[HSE] Ba2BiLaO6 [R-3]: calculated smallest direct gap = 3.942 eV; vs lab value: Ba2BiLaO6 (monoclinic double perovskite, C2/m): optical gap 1.77 eV (powder, diffuse reflectance)
[r²SCAN] NbW [R-3m]: electronic DOS in a window of about ±0.2 eV centered on the Fermi energy = 1.063 states/eV per atom, mean magnitude of the group velocity on the Fermi surface = 5.128 10⁵ m/s, ΔE relative to Cmme = 477.3 meV per atom
[GW (G0W0@PBEsol)] Al2Ga3InN6 [C222], (001) in-plane biaxial strain of -3%: calculated smallest direct gap = 3.046 eV
[MS1] AgRhSnZr [F-43m]: electronic DOS in a window of about ±0.2 eV centered on the Fermi energy = 0.264 states/eV per atom, mean magnitude of the group velocity on the Fermi surface = 2.869 10⁵ m/s